[MACE-MPA-0 (machine-learned potential)] Li2CoMn3O8 [R3m]: mean atomic volume = 10.3 Å3/atom
[DFT-r2SCAN] CdAlS2Cl [P2/m], at p = 1.5 GPa: mean atomic volume = 22.2 Å3/atom